[HSE12] B2 TiRu: mean density of states in a window of roughly ±0.2 eV centred on EF = 0.123 states/eV per atom
[PBEsol] ordered Sn0.5Ge3.5C (space group I-4m2), +2% biaxial strain in (100), no Poisson relaxation (remark: doubtful): mean density of states in a window of roughly ±0.2 eV centred on EF = 0.199 states/eV per atom
[HSE06] Cu2SnSiP4 (space group I-4): mean density of states in a window of roughly ±0.2 eV centred on EF = 0.409 states/eV per atom
[MGGAC] TaW3Ag2 (space group Cmmm): mean density of states in a window of roughly ±0.2 eV centred on EF = 0.603 states/eV per atom
[rSCAN] Ga2AlAs3 (space group P-3m1): mean density of states in a window of roughly ±0.2 eV centred on EF = 0.467 states/eV per atom
[HSE06] Ru2Cu2Co (space group Immm) (remark: doubtful: it relaxed to a cell whose proportions differ from the given one's by over 8%): mean density of states in a window of roughly ±0.2 eV centred on EF = 0.320 states/eV per atom, spin polarization around the Fermi energy = -25.58 %, maximum spin magnetic moment on a single atom = 2.291 μ_B
[PBEsol] ScPtCuIn (space group F-43m), constrained to the ScPtPdIn lattice: mean density of states in a window of roughly ±0.2 eV centred on EF = 0.522 states/eV per atom, mean carrier speed at the Fermi energy = 5.633 10⁵ m/s, intraband plasma frequency ωp (isotropic average) = 5.159 eV, direction-averaged resistivity scaling figure of merit (ρ0λ) = 11.09 10⁻¹⁶ Ω m²
[r2SCAN] Ga2AlBSb4 (space group P3m1), biaxial ε∥ = -2%, (0001) plane: mean density of states in a window of roughly ±0.2 eV centred on EF = 0.029 states/eV per atom, E_strain = 9.403 meV per atom, average in-plane stress (tensile positive) = -2.961 GPa
[r2SCAN] Co3Si (space group P63/mmc): mean density of states in a window of roughly ±0.2 eV centred on EF = 0.906 states/eV per atom
[r2SCAN] Y2ZnIn (space group Fm-3m), biaxial ε∥ = +1.5%, (110) plane: mean density of states in a window of roughly ±0.2 eV centred on EF = 0.649 states/eV per atom, mean carrier speed at the Fermi energy = 3.788 10⁵ m/s, E_strain = 4.555 meV per atom, average in-plane stress (tensile positive) = 1.931 GPa
[r2SCAN] NbHfAl (space group Imma): mean density of states in a window of roughly ±0.2 eV centred on EF = 0.880 states/eV per atom
[LDA (VWN)] MoFe3Si2 (space group P4/mmm), +1.6% [001] uniaxial strain, lateral dimensions fixed: mean density of states in a window of roughly ±0.2 eV centred on EF = 0.634 states/eV per atom
[SCAN] PbGeP2 (space group I-42d), constrained to the CdGeP2 lattice: mean density of states in a window of roughly ±0.2 eV centred on EF = 0.265 states/eV per atom
[vdW-DF3-opt1] CdBiP (space group I212121): mean density of states in a window of roughly ±0.2 eV centred on EF = 0.044 states/eV per atom
[LDA] MoCu3Zn2 (space group P4/mmm): mean density of states in a window of roughly ±0.2 eV centred on EF = 0.450 states/eV per atom
[HSE06] NbRu (space group Pmmn): mean density of states in a window of roughly ±0.2 eV centred on EF = 0.869 states/eV per atom, mean carrier speed at the Fermi energy = 4.870 10⁵ m/s